First-principles data

Calculations on a Cl atom (in Cl3W; bonded to W; one of 3 alike) of the adsorbed product of the step WCl4* → WCl3* + Cl* (earlier: WCl5 dissociates at its bond to Cl) on clean (111) surface of copper (coverage 1.14 per nm²) with PBEsol ΔSCF on r2SCAN+rVV10 geometries (remark: its lab check passed, but had no case like this; the product may have lower forms) yield a Cl 2p3/2 core-level binding energy (CLBE, Fermi-level reference, aligned to one measured peak) of 198.80 eV.
With r2SCAN ΔSCF on r2SCAN+rVV10 geometries, we obtain for a Cl atom (in CH3AlCl; bonded to Al) of reacted AlMe2Cl (split into CH3AlCl2 (with Cl from the slab, on Cl) and CH3 (on Si)) on (2×1)-reconstructed Si$_{0.5}$Ge$_{0.5}$(100) with each dimer atom capped by a single Cl (coverage 0.82 per nm²) (remark: its lab check passed, but had no case like this; one random arrangement of the alloy; other products may be lower) a Cl 2p3/2 binding energy (referenced to the vacuum level of the adsorbate-free surface, calibrated to one measured line) of 204.22 eV.
With r2SCAN ΔSCF on r2SCAN+rVV10 geometries, we obtain for a Cl atom (bonded to Cl, and to Zr of the surface; accepting an H bond from O) of intact adsorbed Cl2 on OH-terminated m-ZrO$_{2}$(-111) (4.5 bridging OH nm⁻²) (coverage 0.75 per nm²) (remark: its lab check passed, but had no case like this; at best metastable, as a reacted form is lower; a bond of the surface opens; less sure, as electrons probably drifted into a level that the hole pulls down) a Cl 2p3/2 binding energy (referenced to the vacuum level of the adsorbate-free surface, calibrated to one measured line) of 203.39 eV.
With PBEsol ΔSCF on r2SCAN+rVV10 geometries, we obtain for a Cl atom (bonded to Al; accepting 2 H bonds from N) of intact adsorbed AlMe2Cl on β-Si$_{3}$N$_{4}$(10-10) surface with 4.5 NH$_{2}$ and 4.5 NH groups per nm² (coverage 0.76 per nm²) (remark: its lab check passed, but had no case like this) a Cl 2p3/2 binding energy (referenced to the vacuum level of the adsorbate-free surface, calibrated to one measured line) of 203.20 eV.
With r2SCAN ΔSCF on r2SCAN+rVV10 geometries, we obtain for a Cl atom (in a molecule with no bond to the surface; bonded to Si; one of 2 alike) of intact adsorbed SiMe2Cl2 on SiO$_{2}$ (amorphous, 4.1 surface OH per nm²) (coverage 0.69 per nm²) (remark: its lab check passed, but had no case like this; one small patch, and a learned potential made the glass; the surface is metastable, as it has a lower form) a Cl 2p3/2 binding energy (referenced to the vacuum level of the adsorbate-free surface, calibrated to one measured line) of 205.48 eV.
With PBEsol ΔSCF on r2SCAN+rVV10 geometries, we obtain for a Cl atom (in ClF; bonded to F, and to O of the surface) of reacted ClF3 (split into ClF (on O) and 2 × F (on Hf)) on bare m-HfO$_{2}$(001) surface (coverage 0.95 per nm²) (remark: its lab check passed, but had no case like this; the surface is metastable, as it has a lower form; other products may be lower; less sure, as electrons probably drifted into a level that the hole pulls down) a Cl 2p3/2 binding energy (referenced to the vacuum level of the adsorbate-free surface, calibrated to one measured line) of 209.19 eV.
With r2SCAN ΔSCF on r2SCAN+rVV10 geometries, we obtain for a Cl atom (bonded to B) of intact adsorbed BCl3 on adsorbate-free cubic-phase TaN(100) with structural distortion (coverage 0.65 per nm²) (remark: its lab check passed, but had no case like this; the thin slab distorts; the surface is metastable, as it has a lower form; the slab is probably too thin, so it may be 0.4 eV off; a bond of the surface opens) a Cl 2p3/2 core-level binding energy (CLBE, Fermi-level reference, aligned to one measured peak) of 200.38 eV.